DFT results

[the study of a defect (r2SCAN, against HSE06's band edges)] beta-BiTaO₄, Co at an interstitial site (Coᵢ): defect's formation energy in mid-gap, under the growth that favours it = 1.11 eV, mid-gap cost of interstitial Co from its element = 1.10 eV